Simulation summary

non-crystalline Al2O3 layer over a non-crystalline In3GaZn2O8 underlayer, In atom (bonded to 5 O at 2.10 to 2.20 Å; 0.6 Å into the amorphous Al2O3 from the interface) in a stack / r2SCAN ΔSCF on HSE06 geometries (remark: atoms' shifts narrowly missed their lab check; one small model of the interface; includes this model's interface dipole) / E_B − ⟨E_B⟩ for In 3d (average taken inside the amorphous In3GaZn2O8): 0.39 eV
amorphous phase of InGaZnO4 (3 K/ps quench), nearest metal to an H on metal at interstitial H (charge -1) / HSE06 ΔSCF on r2SCAN geometries (remark: not checked against measurements; a learned potential made the glass; without the cell's charged background, about 0.2 eV higher per unit of positive charge; most sites include a lasting rearrangement of the glass; most sites probably have a lower form) / average In 3d chemical shift at 7 indium sites from the mean indium binding energy in the defect-free film: -0.11 eV / ΔE_B(In 3d) relative to the In average in the defect-free film (minimum of 7 In sites): -0.37 eV / In 3d BE shift vs. the defect-free film's In mean (highest of 7 sites occupied by In): 0.57 eV / average Zn 2p chemical shift at 15 zinc sites from the mean zinc binding energy in the defect-free film: -0.07 eV / ΔE_B(Zn 2p) relative to the Zn average in the defect-free film (minimum of 15 Zn sites): -0.60 eV / Zn 2p BE shift vs. the defect-free film's Zn mean (highest of 15 sites occupied by Zn): 0.19 eV
amorphous InGaZnO_x (In/Ga/Zn molar ratio 10/1/1), In atom (neighbours O at 2.06, 2.08, 2.09, 2.09 and 2.38 Å; nearest metal In at 3.11 Å; 2.36 Å from the defect) at an O vacancy (charge +2; the missing O was bonded to 4 In; nearest metals In at 2.1 Å, In at 2.4 Å, In at 2.6 Å, In at 2.6 Å and Zn at 3.4 Å) / HSE06 ΔSCF on r2SCAN geometries (remark: not checked against measurements; a learned potential made the glass; without the cell's charged background, about 0.2 eV higher per unit of positive charge) / ΔBE(In 3d) relative to the In mean in the defect-free film: 0.32 eV
amorphous InGaZnO_x (In/Ga/Zn molar ratio 5/1/6), In atom (with a share of the trapped electrons; neighbours O at 2.10, 2.10 and 2.13 Å; nearest metal In at 2.86 Å; 1.85 Å from the defect) at an O vacancy (charge 0; the missing O was bonded to 2 In and 2 Zn; nearest metals Zn at 1.7 Å, In at 1.8 Å, In at 2.0 Å, Zn at 2.4 Å and Zn at 3.1 Å) / r2SCAN ΔSCF (remark: not checked against measurements; a learned potential made the glass) / ΔBE(In 3d) relative to the In mean in the defect-free film: -0.03 eV
amorphous In-Zn oxide (In:Zn = 1:1), nearest metal to an H on metal at interstitial H (charge -1) / HSE06 ΔSCF on r2SCAN geometries (remark: not checked against measurements; a learned potential made the glass; without the cell's charged background, about 0.2 eV higher per unit of positive charge; some sites include a lasting rearrangement of the glass; most sites probably have a lower form) / average In 3d chemical shift at 6 indium sites from the mean indium binding energy in the defect-free film: -0.13 eV / ΔE_B(In 3d) relative to the In average in the defect-free film (minimum of 6 In sites): -0.49 eV / In 3d BE shift vs. the defect-free film's In mean (highest of 6 sites occupied by In): 0.44 eV
bixbyite indium sesquioxide (Ia-3), C incorporated on the O sublattice (CO), charge +2, atom: In with 4 O at 2.05 to 2.21 Å and 1 C at 2.21 Å, 2.2 Å from the defect / r2SCAN ΔSCF (remark: such values missed their lab check, which had only other elements) / In 3d XPS chemical shift vs. the equivalent site in the defect-free crystal: 0.87 eV / In 3d BE shift referenced to the mean over In sites in the pristine host: 0.83 eV / initial-state In 3d binding-energy shift with respect to the corresponding site in the pristine crystal: 1.15 eV / final-state term of the In 3d CLS (referenced to the equivalent site in the defect-free bulk): -0.28 eV
amorphous InGaZnO_x (In/Ga/Zn molar ratio 2/1/2), In atom (with a share of the trapped electrons; neighbours O at 2.15, 2.18 and 2.46 Å; nearest metal In at 2.81 Å; 2.0 Å from the defect) at an O vacancy (charge 0; the missing O was bonded to 2 In and 2 Zn; nearest metals In at 2.0 Å, In at 2.2 Å, Zn at 2.6 Å, Zn at 3.1 Å and In at 3.7 Å) / LAK ΔSCF on r2SCAN geometries (remark: not checked against measurements; a learned potential made the glass; it may ionize in a larger cell) / ΔBE(In 3d) relative to the In mean in the defect-free film: -0.53 eV
amorphous In-Ga-Zn oxide (In:Ga:Zn = 3:2:1), In atom (neighbours O at 2.06, 2.08, 2.12, 2.54 and 2.54 Å; H at 1.74 Å; nearest metal Zn at 3.03 Å; 1.74 Å from the defect) at interstitial H (charge -1; as H on metal; nearest metals In at 1.7 Å, In at 2.0 Å, Ga at 2.6 Å, Ga at 2.7 Å and Ga at 3.5 Å) / HSE06 ΔSCF on r2SCAN geometries (remark: not checked against measurements; a learned potential made the glass; usually not the lowest form at this charge; without the cell's charged background, about 0.2 eV higher per unit of positive charge) / ΔBE(In 3d) relative to the In mean in the defect-free film: -0.47 eV
amorphous In-Ga-Zn oxide (In:Ga:Zn = 5:1:3), In atom (neighbours O at 2.07, 2.10, 2.15, 2.15 and 2.23 Å; nearest metal Zn at 2.94 Å; 2.32 Å from the defect) at an O vacancy (charge +2; the missing O was bonded to 3 In and 1 Ga; nearest metals In at 2.3 Å, In at 2.3 Å, Ga at 2.5 Å, In at 2.6 Å and In at 3.4 Å) / r2SCAN ΔSCF (remark: not checked against measurements; a learned potential made the glass; without the cell's charged background, about 0.2 eV higher per unit of positive charge) / ΔBE(In 3d) relative to the In mean in the defect-free film: 0.25 eV
In-Ga-O in the amorphous phase (In:Ga at. ratio 1:1), In atom (neighbours O at 2.05, 2.10, 2.17, 2.17 and 2.26 Å; nearest metal Ga at 3.27 Å; 2.71 Å from the defect) at interstitial H (charge +1; as a hydroxyl; nearest metals In at 2.7 Å, In at 2.7 Å, In at 2.9 Å, Ga at 2.9 Å and In at 3.0 Å) / HSE06 ΔSCF on r2SCAN geometries (remark: not checked against measurements; a learned potential made the glass; without the cell's charged background, about 0.2 eV higher per unit of positive charge) / ΔBE(In 3d) relative to the In mean in the defect-free film: 0.42 eV
In-Ga-O in the amorphous phase (In:Ga at. ratio 3:1), In atom (neighbours O at 2.04, 2.13, 2.13, 2.16 and 2.20 Å; nearest metal Ga at 3.20 Å; 3.71 Å from the defect) at interstitial H (charge +1; as a hydroxyl; nearest metals In at 2.6 Å, In at 2.7 Å, In at 2.8 Å, Ga at 2.9 Å and In at 3.5 Å) / LAK ΔSCF on r2SCAN geometries (remark: not checked against measurements; a learned potential made the glass; without the cell's charged background, about 0.2 eV higher per unit of positive charge) / ΔBE(In 3d) relative to the In mean in the defect-free film: -0.04 eV
amorphous InGaZnO_x (In/Ga/Zn molar ratio 1/1/2), In atom (neighbours O at 2.13, 2.17, 2.18, 2.19, 2.25 and 2.26 Å; nearest metal In at 2.99 Å; 2.72 Å from the defect) at interstitial H (charge +1; as a hydroxyl; nearest metals Zn at 2.5 Å, Zn at 2.6 Å, In at 2.7 Å, In at 2.8 Å and Ga at 2.9 Å) / HSE06 ΔSCF on r2SCAN geometries (remark: not checked against measurements; a learned potential made the glass; includes a lasting rearrangement of the glass; without the cell's charged background, about 0.2 eV higher per unit of positive charge) / ΔBE(In 3d) relative to the In mean in the defect-free film: 0.20 eV
amorphous In-Ga-Zn oxide (In:Ga:Zn = 2:2:1), In atom (neighbours O at 2.11, 2.13, 2.21, 2.22, 2.39 and 2.40 Å; nearest metal Ga at 3.10 Å), defect-free, quenched sample 3 / LAK ΔSCF on r2SCAN geometries (remark: not checked against measurements; a learned potential made the glass) / ΔBE(In 3d) relative to the In mean in the defect-free film: 0.24 eV
amorphous InGaZnO_x (In/Ga/Zn molar ratio 1/3/2), In atom (neighbours O at 2.05, 2.06 and 2.21 Å; H at 1.73 Å; nearest metal Ga at 3.05 Å; 1.73 Å from the defect) at interstitial H (charge -1; as H on metal; nearest metals In at 1.7 Å, Zn at 1.9 Å, Ga at 2.3 Å, Ga at 2.9 Å and In at 3.3 Å) / HSE06 ΔSCF on r2SCAN geometries (remark: not checked against measurements; a learned potential made the glass; usually not the lowest form at this charge; without the cell's charged background, about 0.2 eV higher per unit of positive charge) / ΔBE(In 3d) relative to the In mean in the defect-free film: 0.24 eV
amorphous In-Ga oxide (In:Ga = 2:1), In atom (with a share of the trapped electrons; neighbours O at 2.05, 2.14, 2.18 and 2.20 Å; nearest metal In at 2.78 Å; 4.86 Å from the defect) at interstitial H (charge -1; as a hydroxyl; nearest metals Ga at 2.4 Å, In at 2.5 Å, Ga at 2.6 Å, In at 2.6 Å and In at 2.7 Å) / r2SCAN ΔSCF (remark: not checked against measurements; a learned potential made the glass; metals trap two of the electrons, and in HSE06 such forms are almost never as stable as charge +1; without the cell's charged background, about 0.2 eV higher per unit of positive charge) / ΔBE(In 3d) relative to the In mean in the defect-free film: -0.55 eV
zinc-blende indium monophosphide, S incorporated on the P sublattice (SP), charge +1, atom: In with 3 P at 2.54 Å and 1 S at 2.65 Å, 2.6 Å from the defect / r2SCAN ΔSCF (remark: such values missed their lab check, which had only other elements; one k-point can split like atoms by about 0.3 eV) / In 3d core-level binding energy shift from the defect-free crystal: 0.58 eV / In 3d initial-state CLS vs. defect-free bulk: 0.52 eV / final-state term of the In 3d CLS (referenced to the defect-free bulk): 0.06 eV
non-crystalline HfO2 layer over a non-crystalline In3GaZn2O8 underlayer, In atom (bonded to 5 O at 2.05 to 2.20 Å; 5.2 Å into the amorphous In3GaZn2O8 from the interface) in a stack / PBEsol ΔSCF on HSE06 geometries (remark: atoms' shifts narrowly missed their lab check; one small model of the interface) / E_B − ⟨E_B⟩ for In 3d (average taken inside the amorphous In3GaZn2O8): -0.09 eV / initial-state ΔBE(In 3d) vs. mean line in the a-In3GaZn2O8 interior: -0.09 eV / final-state part of the In 3d CLS (vs. a-In3GaZn2O8 interior mean): 0.00 eV
amorphous InGaZnO_x (In/Ga/Zn molar ratio 4/1/1), In atom (neighbours O at 2.10, 2.12, 2.17, 2.18, 2.18 and 2.35 Å; nearest metal In at 3.03 Å), defect-free, quenched sample 3 / r2SCAN ΔSCF (remark: not checked against measurements; a learned potential made the glass) / ΔBE(In 3d) relative to the In mean in the defect-free film: -0.11 eV
non-crystalline HfO2 layer over a non-crystalline InGaZnO4 underlayer, In atom (bonded to 5 O at 2.13 to 2.33 Å; 0.9 Å into the amorphous InGaZnO4 from the interface) in a stack / PBEsol ΔSCF on HSE06 geometries (remark: atoms' shifts narrowly missed their lab check; one small model of the interface) / E_B − ⟨E_B⟩ for In 3d (average taken inside the amorphous InGaZnO4): 0.12 eV / initial-state ΔBE(In 3d) vs. mean line in the a-InGaZnO4 interior: 0.18 eV / final-state part of the In 3d CLS (vs. a-InGaZnO4 interior mean): -0.06 eV
amorphous In-Ga-Zn oxide (In:Ga:Zn = 1:1:4), In atom (neighbours O at 2.08, 2.13, 2.14, 2.16 and 2.62 Å; nearest metal Zn at 3.02 Å; 2.49 Å from the defect) at interstitial H (charge +1; as a hydroxyl; nearest metals Zn at 2.3 Å, Zn at 2.4 Å, Zn at 2.4 Å, In at 2.5 Å and Zn at 2.6 Å) / r2SCAN ΔSCF (remark: not checked against measurements; a learned potential made the glass; includes a lasting rearrangement of the glass; without the cell's charged background, about 0.2 eV higher per unit of positive charge) / ΔBE(In 3d) relative to the In mean in the defect-free film: 0.72 eV
In-Zn-O in the amorphous phase (In:Zn at. ratio 1:3), In atom (with a share of the trapped electrons; neighbours O at 2.14, 2.17, 2.19 and 2.36 Å; nearest metal Zn at 2.94 Å; 1.86 Å from the defect) at an O vacancy (charge 0; the missing O was bonded to 1 In and 3 Zn; nearest metals Zn at 1.6 Å, Zn at 1.8 Å, In at 1.9 Å, Zn at 3.1 Å and Zn at 3.2 Å) / LAK ΔSCF on r2SCAN geometries (remark: not checked against measurements; a learned potential made the glass; it may ionize in a larger cell) / ΔBE(In 3d) relative to the In mean in the defect-free film: -0.54 eV
non-crystalline Al2O3 layer over a non-crystalline InGaZn4O7 underlayer, In atom (bonded to 6 O at 2.11 to 2.28 Å; 3.4 Å into the amorphous InGaZn4O7 from the interface) in a stack / PBEsol ΔSCF on HSE06 geometries (remark: atoms' shifts narrowly missed their lab check; one small model of the interface) / E_B − ⟨E_B⟩ for In 3d (average taken inside the amorphous InGaZn4O7): -0.59 eV / initial-state ΔBE(In 3d) vs. mean line in the a-InGaZn4O7 interior: -0.71 eV / final-state part of the In 3d CLS (vs. a-InGaZn4O7 interior mean): 0.12 eV
amorphous InGaZnO_x (In/Ga/Zn molar ratio 1/3/6), In atom (with a share of the trapped electrons; neighbours O at 2.23, 2.26, 2.33 and 2.43 Å; nearest metal Zn at 2.97 Å; 3.5 Å from the defect) at interstitial H (charge -1; as a hydroxyl; nearest metals Zn at 2.5 Å, Zn at 2.6 Å, In at 2.7 Å, Ga at 3.0 Å and Zn at 3.0 Å) / HSE06 ΔSCF on r2SCAN geometries (remark: not checked against measurements; a learned potential made the glass; it may ionize in a larger cell; metals trap two of the electrons, and in HSE06 such forms are almost never as stable as charge +1; includes a lasting rearrangement of the glass; without the cell's charged background, about 0.2 eV higher per unit of positive charge) / ΔBE(In 3d) relative to the In mean in the defect-free film: -1.18 eV
amorphous SiO2 on amorphous InGaZnO4 (model 2), In atom (bonded to 5 O at 2.09 to 2.29 Å; 3.7 Å from the defect's centre; 0.4 Å into the amorphous InGaZnO4 from the interface) at an O vacancy with added H (charge +1; 2.8 Å into the amorphous SiO2 from the interface) in a stack / HSE06 ΔSCF (remark: atoms' shifts narrowly missed their lab check; one small model of the interface; atoms move off their sites) / In 3d core-level shift relative to the same atom in the defect-free structure: 0.84 eV